crystal  symmetry  method  remark  E_form [eV/atom]
Ti5Fe4Ir  #123  r2SCAN+rVV10  doubtful  -0.40
HfTaAl  #194  DFT-HSE06  doubtful: it includes the strain energy of another functional's geometry  -0.31